Calculated properties

formula, symmetry, method, result
SrSn₈, No. 139, r2SCAN meta-GGA, V/N 28.7 Å3/atom
Cs₂KNpO₅, No. 71, r2SCAN meta-GGA, absolute value of eQV_zz/h at the potassium nucleus 3.92 MHz; max. NQR freq. (K) 1.96 MHz; Np-site V_zz -46.4 ×10²¹ V/m²; EFG asymmetry parameter η at the Np site 0.11
MgIn₂Bi, No. 123, r2SCAN+rVV10, ρλ figure of merit along the worst transport axis 11.2 ×10⁻¹⁶ Ω m²
La₂Pd₃CuAs₄, No. 115, r2SCAN meta-GGA, ρλ figure of merit along the worst transport axis 43.0 ×10⁻¹⁶ Ω m²
Ti₄Ir₅Ga, No. 123, r2SCAN meta-GGA, mean Ti Bader volume 8.9 Å3; mean Ir Bader volume 20.2 Å3; mean Ga Bader volume 10.2 Å3
LiYS₂, No. 166, r2SCAN meta-GGA, bulk-to-shear modulus ratio 1.65; longitudinal sound velocity 5.33 km/s; transverse speed of sound 3.09 km/s; average sound velocity 3.43 km/s; θ_D 373 K; minimum lattice thermal conductivity 0.86 W/mK
NiTe₄O₁₂, No. 1, r2SCAN+U, bulk modulus B_0 105 GPa
InBi₅, No. 65, r2SCAN+rVV10, interband part of Im ε(ω) at a photon energy of 0.5 eV 142; interband part of Im ε(ω) at a photon energy of 0.75 eV 94; interband part of Im ε(ω) at a photon energy of 1 eV 73; interband part of Im ε(ω) at a photon energy of 1.25 eV 62; interband part of Im ε(ω) at a photon energy of 1.5 eV 45; interband part of Im ε(ω) at a photon energy of 2 eV 24